First-principles data

At the r²SCAN level, the (41$\bar{5}$3) twin interface in TaN (WC type) (remark: a lower structure may exist) shows a radius of the largest interstitial hole, to the nearest nucleus of 2.22 Å.